r2SCAN run on W2TeSe3 (#160) finished: formation energy = -0.5 eV/atom
r2SCAN run on RuIrP2 (P21/m) finished: formation energy = -0.6 eV/atom
r2SCAN+rVV10 run on Cs2LiAlAsP (#12) finished: formation energy = -0.8 eV/atom
r2SCAN+rVV10 run on SiTeS (#14) finished: formation energy = -0.4 eV/atom
r2SCAN run on CaBeO2 (#63) finished: formation energy = -3.0 eV/atom
r2SCANh run on In13Ga14Sn2P27 (P1), no spin finished: formation energy = -0.4 eV/atom
r2SCAN run on PbSiC2 (#115) finished: formation energy = 0.7 eV/atom
PBEsol run on HgIn14Se14 (#146) finished: formation energy = -0.4 eV/atom
r2SCAN run on Tl8Al4Si2Te3Se11 (P1) finished: formation energy = -0.7 eV/atom
r2SCAN run on Nd4Si2O7Se3 (#141) finished: formation energy = -3.1 eV/atom
r2SCAN+U run on Cu2SiF6 (#87) finished: formation energy = -2.4 eV/atom
PBEsol run on Mo7Tc2Pb (Cmcm) finished: formation energy = 0.1 eV/atom
r2SCAN+rVV10 run on Sc8Co2Ru (#12) finished: formation energy = -0.2 eV/atom
r2SCAN+rVV10 run on Tl5Cu4Sc10Se4S16 (#10) finished: formation energy = -1.5 eV/atom
r2SCAN run on Ba4Pt6O19 (I23) finished: formation energy = -1.3 eV/atom
r2SCAN run on LuNi4Si (#65) finished: formation energy = -0.6 eV/atom
r2SCAN run on W2B3 (#63) finished: formation energy = -0.2 eV/atom
r2SCAN run on YZr2 (#191) finished: formation energy = 0.1 eV/atom
r2SCAN run on Ca2Hf2ZrC3O2 (#139) finished: formation energy = -1.8 eV/atom
r2SCAN run on Hf3AsN3 (#136) finished: formation energy = -1.6 eV/atom
r2SCAN+rVV10 run on Sr2LaN2 (#166) finished: formation energy = -1.1 eV/atom
r2SCAN run on CeThSb2 (#166) finished: formation energy = -1.3 eV/atom
r2SCAN run on Ba13W10O39 (#166) finished: formation energy = -2.8 eV/atom
r2SCAN+rVV10 run on Zn3As2 (#164) finished: formation energy = -0.1 eV/atom [experiment: Zn3As2 (phase not stated): formation enthalpy -133.89 kJ/mol (single crystal, 298.15 K)]
r2SCAN run on Ir4B3 (#71) finished: formation energy = 0.0 eV/atom
optB86b-vdW run on Ga4Sb3Se4 (P312) finished: formation energy = -0.3 eV/atom
r2SCAN+rVV10 run on Al2Te2Se (Imm2) finished: formation energy = -0.7 eV/atom
r2SCAN run on Sr2P7I (#198) finished: formation energy = -0.8 eV/atom
r2SCAN run on La4Si4O13 (P-1) finished: formation energy = -3.4 eV/atom
BEEF-vdW run on Li12Pt9Al26Si (#164) finished: formation energy = -0.6 eV/atom
r2SCAN+U run on LiFeGeO4 (#62) finished: formation energy = -1.9 eV/atom
r2SCAN run on Co16Si15P (R3) finished: formation energy = -0.5 eV/atom